Crystal & Case & Method & Remark & Electron affinity [eV] \\
\hline
ZrSSe & freestanding sheet, under an in-plane biaxial strain of +3% & HSE06 hybrid DFT & doubtful & 4.70 \\
Sb$_{2}$STe$_{2}$ & freestanding sheet & LAK & doubtful & 5.09 \\